gas-phase dissociative electron attachment e⁻ + Mg(NEtMe)(OH) → Mg(OH)⁻ + NEtMe; PBE0-D3(BJ)//ωB97X-D3(BJ) (remark: not checked against measurements); E_th (thermochemical, 0 K) 1.61 eV
low quartz (SiO₂), V_Si, N↑ − N↓ equivalent to 1 μB at q = -1 and 0 μB at q = -2, higher-lying local minimum at q = -1; HISS (remark: one charge is never the lowest (negative U); this method missed its lab check); E(-1/-2) - E_VBM 4.71 eV; E_CBM - E(-1/-2) 4.26 eV